Computed values

r2SCAN meta-GGA gives B2 Mo0.5W0.5 in Pm-3m a density of states within about 0.4 eV of the Fermi energy of 0.480 states/eV per atom, a Hill shear modulus of 144.7 GPa, a VRH Young's modulus of 373.4 GPa, a ΔE_mix vs. Im-3m Mo and Im-3m W of -8.995 meV per atom, a Hill-averaged Poisson ratio of 0.290 and a longitudinal sound speed in the polycrystalline material of 5.764 km/s.